Calculated properties

Q: What does GGA-PBEsol give for ordered Al₂S₂Se₀.₅Te₀.₅ in No. 12?
A: The strong-absorption onset (α = 10 μm⁻¹) is 1.846 eV, the 589 nm reflectivity is 36.66 %, the 589 nm refractive index is 3.855, the optical extinction coefficient at a wavelength of 589 nm is 0.881, the 193 nm refractive index is 1.620 and the optical extinction coefficient at a wavelength of 193 nm is 1.825.

Task: estimate the GGA-PBEsol result for ordered In₀.₆Al₀.₄As₀.₂Sb₀.₈ in No. 44.
Answer: strong-absorption onset (α = 10 μm⁻¹) 1.410 eV, 589 nm reflectivity 42.30 %, 589 nm refractive index 4.113, optical extinction coefficient at a wavelength of 589 nm 1.540, 193 nm refractive index 0.717 and optical extinction coefficient at a wavelength of 193 nm 2.119

Q: What does r²SCAN give for ordered MgTiIrIn₀.₅Al₀.₅ in No. 115 (biaxially strained by +1% in the (001) plane)?
A: The strong-absorption onset (α = 10 μm⁻¹) is 1.508 eV, the 589 nm reflectivity is 58.67 %, the 589 nm refractive index is 5.495, the optical extinction coefficient at a wavelength of 589 nm is 3.317, the 193 nm refractive index is 1.602 and the optical extinction coefficient at a wavelength of 193 nm is 2.125.

Task: estimate the r²SCAN result for ordered AlSb₀.₅P₀.₅ in No. 122 (at a pressure of 0.5 GPa).
Answer: strong-absorption onset (α = 10 μm⁻¹) 2.663 eV, 589 nm reflectivity 30.51 %, 589 nm refractive index 3.457, optical extinction coefficient at a wavelength of 589 nm 0.185, 193 nm refractive index 1.292 and optical extinction coefficient at a wavelength of 193 nm 2.534

Task: estimate the HSE result for PtC₂O₄ in No. 14.
Answer: strong-absorption onset (α = 10 μm⁻¹) 2.983 eV, 589 nm reflectivity 12.71 %, 589 nm refractive index 2.108, optical extinction coefficient at a wavelength of 589 nm 0.000, 193 nm refractive index 1.797 and optical extinction coefficient at a wavelength of 193 nm 1.274

Task: estimate the SCAN result for hexagonal tungsten disilicide in No. 180 (-1% uniaxial deformation along [0001]).
Answer: strong-absorption onset (α = 10 μm⁻¹) 1.387 eV, 589 nm reflectivity 54.04 %, 589 nm refractive index 5.833, optical extinction coefficient at a wavelength of 589 nm 2.018, 193 nm refractive index 2.554 and optical extinction coefficient at a wavelength of 193 nm 3.649
In the lab, unstrained WSi2 (C11b, I4/mmm) shows a refractive index of 3.793 (single crystal, at 400 nm, in the basal plane, reflectivity and ellipsometry).

Task: estimate the N12 result for Ga2Al3P5 in Cm (-1.5% uniaxial strain along [100]).
Answer: strong-absorption onset (α = 10 μm⁻¹) 3.166 eV, 589 nm reflectivity 28.82 %, 589 nm refractive index 3.318, optical extinction coefficient at a wavelength of 589 nm 0.000, 193 nm refractive index 1.327 and optical extinction coefficient at a wavelength of 193 nm 2.852

Q: What does r2SCAN-L give for InGaB2As4 in Cm (at 10 GPa)?
A: The strong-absorption onset (α = 10 μm⁻¹) is 2.381 eV, the 589 nm reflectivity is 36.24 %, the 589 nm refractive index is 4.011, the optical extinction coefficient at a wavelength of 589 nm is 0.231, the 193 nm refractive index is 1.607 and the optical extinction coefficient at a wavelength of 193 nm is 2.979.

Q: What does GW (G0W0@r2SCAN) give for SeO2 in P42/mbc (-3.6% uniaxial strain along [100])?
A: The strong-absorption onset (α = 10 μm⁻¹) is 5.756 eV, the 589 nm reflectivity is 11.00 %, the 589 nm refractive index is 1.993, the optical extinction coefficient at a wavelength of 589 nm is 0.000, the 193 nm refractive index is 2.883 and the optical extinction coefficient at a wavelength of 193 nm is 0.825.
Measurements on unstrained SeO2 (P42/mbc) find a refractive index of 1.76 (at 589 nm).

Q: What does r²SCAN give for AuInS₂ in No. 33?
A: The strong-absorption onset (α = 10 μm⁻¹) is 2.642 eV, the 589 nm reflectivity is 25.49 %, the 589 nm refractive index is 3.039, the 193 nm refractive index is 2.118 and the optical extinction coefficient at a wavelength of 193 nm is 1.887.

Task: estimate the HSE result for ordered ZnPbS₀.₅SeTe₀.₅ in No. 38.
Answer: strong-absorption onset (α = 10 μm⁻¹) 2.174 eV, 589 nm reflectivity 32.11 %, 589 nm refractive index 3.594, optical extinction coefficient at a wavelength of 589 nm 0.269, 193 nm refractive index 1.640 and optical extinction coefficient at a wavelength of 193 nm 1.922

Task: estimate the HSE result for MgGaSiN₃ in No. 9.
Answer: strong-absorption onset (α = 10 μm⁻¹) 6.018 eV, 589 nm reflectivity 12.04 %, 589 nm refractive index 2.062, optical extinction coefficient at a wavelength of 589 nm 0.000, 193 nm refractive index 2.692 and optical extinction coefficient at a wavelength of 193 nm 0.204

Q: What does r²SCAN give for ordered Ge₁.₅Si₁.₅C in No. 25?
A: The strong-absorption onset (α = 10 μm⁻¹) is 2.415 eV, the 589 nm reflectivity is 34.21 %, the 589 nm refractive index is 3.787, the optical extinction coefficient at a wavelength of 589 nm is 0.329, the 193 nm refractive index is 1.559 and the optical extinction coefficient at a wavelength of 193 nm is 2.961.

Q: What does HSE give for Zr4Au4AlGa3 in P-43m (+2% uniaxial strain along [001])?
A: The strong-absorption onset (α = 10 μm⁻¹) is 1.295 eV, the 589 nm reflectivity is 46.52 %, the 589 nm refractive index is 4.942, the optical extinction coefficient at a wavelength of 589 nm is 1.288, the 193 nm refractive index is 1.508 and the optical extinction coefficient at a wavelength of 193 nm is 2.100.

Task: estimate the TASK result for Na₂MnSnSe₄ in No. 82.
Answer: strong-absorption onset (α = 10 μm⁻¹) 3.393 eV, 589 nm reflectivity 17.58 %, 589 nm refractive index 2.444, optical extinction coefficient at a wavelength of 589 nm 0.029, 193 nm refractive index 2.041 and optical extinction coefficient at a wavelength of 193 nm 1.176

Task: estimate the HSE result for BaYCuTe₃ in No. 63.
Answer: strong-absorption onset (α = 10 μm⁻¹) 2.841 eV, 589 nm reflectivity 26.85 %, 589 nm refractive index 3.147, optical extinction coefficient at a wavelength of 589 nm 0.108, 193 nm refractive index 1.977 and optical extinction coefficient at a wavelength of 193 nm 2.089

Task: estimate the GW (G0W0@r2SCAN) result for cubic perovskite cesium cadmium fluoride in No. 221.
Answer: strong-absorption onset (α = 10 μm⁻¹) 8.220 eV, 589 nm reflectivity 4.071 %, 589 nm refractive index 1.506, optical extinction coefficient at a wavelength of 589 nm 0.000, 193 nm refractive index 1.616 and optical extinction coefficient at a wavelength of 193 nm 0.000

Task: estimate the LDA result for silane in No. 15.
Answer: strong-absorption onset (α = 10 μm⁻¹) 6.414 eV, 589 nm reflectivity 6.282 %, 589 nm refractive index 1.669, optical extinction coefficient at a wavelength of 589 nm 0.000, 193 nm refractive index 2.698 and optical extinction coefficient at a wavelength of 193 nm 0.150

Task: estimate the r2SCAN+rVV10 result for massicot (lead(II) oxide) (-1% uniaxial deformation along [010]).
Answer: strong-absorption onset (α = 10 μm⁻¹) 2.993 eV, 589 nm reflectivity 22.53 %, 589 nm refractive index 2.807, optical extinction coefficient at a wavelength of 589 nm 0.000, 193 nm refractive index 1.954 and optical extinction coefficient at a wavelength of 193 nm 1.540
Experiment gives unstrained PbO (massicot, Pbcm) a refractive index of 2.61 (at 589 nm).

Q: What does GGA-PBEsol give for Ca₃NiMnO₆ in No. 167 ((112̄0) in-plane biaxial strain of -3.6%, no out-of-plane cell relaxation) (remark: not the ground state)?
A: The strong-absorption onset (α = 10 μm⁻¹) is 2.975 eV, the 589 nm reflectivity is 18.74 %, the 589 nm refractive index is 2.509, the optical extinction coefficient at a wavelength of 589 nm is 0.190, the 193 nm refractive index is 2.145 and the optical extinction coefficient at a wavelength of 193 nm is 0.979.

Task: estimate the PBE0 result for ordered ZnInAsSe₀.₅S₀.₅ in No. 6 (shear strain of +1.12% between the [100] and [010] directions).
Answer: strong-absorption onset (α = 10 μm⁻¹) 3.197 eV, 589 nm reflectivity 24.28 %, 589 nm refractive index 2.938, optical extinction coefficient at a wavelength of 589 nm 0.112, 193 nm refractive index 2.476 and optical extinction coefficient at a wavelength of 193 nm 2.539

Q: What does r²SCAN give for BaFeSbO6 in P312 (on the lattice of BaRuSbO6)?
A: The strong-absorption onset (α = 10 μm⁻¹) is 1.873 eV, the 589 nm reflectivity is 30.94 %, the 589 nm refractive index is 3.178, the optical extinction coefficient at a wavelength of 589 nm is 0.975, the 193 nm refractive index is 1.123 and the optical extinction coefficient at a wavelength of 193 nm is 0.743.

Task: estimate the HSE result for Ba2MgSeO6 in Fm-3m (+2.4% biaxial strain in the (001) plane).
Answer: strong-absorption onset (α = 10 μm⁻¹) 4.707 eV, 589 nm reflectivity 11.21 %, 589 nm refractive index 2.007, optical extinction coefficient at a wavelength of 589 nm 0.000, 193 nm refractive index 2.070 and optical extinction coefficient at a wavelength of 193 nm 0.029

Q: What does MS2 give for SrCa₄MgO₆ in No. 12?
A: The strong-absorption onset (α = 10 μm⁻¹) is 4.618 eV, the 589 nm reflectivity is 10.26 %, the 589 nm refractive index is 1.943, the optical extinction coefficient at a wavelength of 589 nm is 0.000, the 193 nm refractive index is 2.138 and the optical extinction coefficient at a wavelength of 193 nm is 0.701.

Q: What does rev-vdW-DF2 give for La2PbI2 in R-3m (+1% biaxial strain in the (001) plane, other dimensions held)?
A: The strong-absorption onset (α = 10 μm⁻¹) is 0.593 eV, the 589 nm reflectivity is 27.71 %, the 589 nm refractive index is 2.412, the optical extinction coefficient at a wavelength of 589 nm is 1.306, the 193 nm refractive index is 1.047 and the optical extinction coefficient at a wavelength of 193 nm is 1.749.

Q: What does r²SCAN give for Bi2SiN2O2 in P-3m1 (on the lattice of Bi2CN2O2)?
A: The strong-absorption onset (α = 10 μm⁻¹) is 1.650 eV, the 589 nm reflectivity is 26.27 %, the 589 nm refractive index is 2.903, the optical extinction coefficient at a wavelength of 589 nm is 0.719, the 193 nm refractive index is 2.106 and the optical extinction coefficient at a wavelength of 193 nm is 1.792.

Task: estimate the r²SCAN result for Ba₃Lu₂O₆ in No. 139.
Answer: strong-absorption onset (α = 10 μm⁻¹) 4.316 eV, 589 nm reflectivity 12.16 %, 589 nm refractive index 2.071, optical extinction coefficient at a wavelength of 589 nm 0.000, 193 nm refractive index 2.408 and optical extinction coefficient at a wavelength of 193 nm 0.817

Q: What does AK13 give for ZnGaNO in Pca21?
A: The strong-absorption onset (α = 10 μm⁻¹) is 3.893 eV, the 589 nm refractive index is 2.175, the 193 nm refractive index is 2.423 and the optical extinction coefficient at a wavelength of 193 nm is 0.614.

Q: What does r²SCAN give for Pb₄O₂TeSe in No. 38?
A: The strong-absorption onset (α = 10 μm⁻¹) is 1.512 eV, the 589 nm reflectivity is 39.11 %, the 589 nm refractive index is 3.764, the optical extinction coefficient at a wavelength of 589 nm is 1.425, the 193 nm refractive index is 1.015 and the optical extinction coefficient at a wavelength of 193 nm is 1.653.

Task: estimate the r²SCAN result for Al₂B₆N₅P₃ in No. 156 (-1% uniaxial deformation along [11̄00]).
Answer: strong-absorption onset (α = 10 μm⁻¹) 3.736 eV, 589 nm reflectivity 21.34 %, 589 nm refractive index 2.717, optical extinction coefficient at a wavelength of 589 nm 0.021, 193 nm refractive index 3.054 and optical extinction coefficient at a wavelength of 193 nm 1.360

Task: estimate the mBEEF result for CdI3 in C2.
Answer: strong-absorption onset (α = 10 μm⁻¹) 2.576 eV, 589 nm reflectivity 19.03 %, 589 nm refractive index 2.548, optical extinction coefficient at a wavelength of 589 nm 0.000, 193 nm refractive index 2.104 and optical extinction coefficient at a wavelength of 193 nm 0.577

Task: estimate the HSE03 result for ordered CdS₀.₈Se₀.₂ in No. 87 (-2% uniaxial deformation along [001]).
Answer: strong-absorption onset (α = 10 μm⁻¹) 3.042 eV, 589 nm reflectivity 25.66 %, 589 nm refractive index 3.053, optical extinction coefficient at a wavelength of 589 nm 0.005, 193 nm refractive index 1.628 and optical extinction coefficient at a wavelength of 193 nm 1.997